First-principles data

| Formula | Symmetry | Functional | Result |
|---|---|---|---|
| tantalum oxide (TaO2) | Pbca | r2SCAN meta-GGA | Im ε_inter at ħω = 0.5 eV 2.6; Im ε_inter at ħω = 0.75 eV 2.2; Im ε_inter at ħω = 1 eV 2.0; Im ε_inter at ħω = 1.25 eV 2.9; Im ε_inter at ħω = 1.5 eV 3.9; Im ε_inter at ħω = 2 eV 14 |
| ordered W0.5Mo0.5B | Pmc21 | r2SCAN meta-GGA | Im ε_inter at ħω = 0.5 eV 95; Im ε_inter at ħω = 0.75 eV 68; Im ε_inter at ħω = 1 eV 48; Im ε_inter at ħω = 1.25 eV 32; Im ε_inter at ħω = 1.5 eV 28; Im ε_inter at ħω = 2 eV 23 |
| La-Mg-Fe-Al compound LaMgFeAl2 | P4/mmm | r2SCAN meta-GGA | Im ε_inter at ħω = 3 eV 15; Im ε_inter at ħω = 5 eV 9.2 |
| Hf-Pd-Zn compound Hf3Pd12Zn | P4/mmm | r2SCAN meta-GGA | Im ε_inter at ħω = 3 eV 20; Im ε_inter at ħω = 5 eV 7.5 |